DFT results

* a-InGaZnO (In:Ga:Zn = 3:1:1), In atom (bonded to 5 O at 2.07 to 2.26 Å), defect-free, melt-quenched sample 4: r2SCAN with semicore states (remark: such values missed their lab check, which had only other elements; a learned potential made the glass) ¹¹⁵In C_Q -165 MHz